DFT results

compound, symmetry, functional, remark, enthalpy of mixing ΔH_mix from the Fmmm end members Li2AgAuO2 and Li2CuAuO2 [meV atom⁻¹]
Li4CuAgAu2O4, Fmm2, GGA-PBE, doubtful: it includes the strain energy of another functional's geometry, 7.642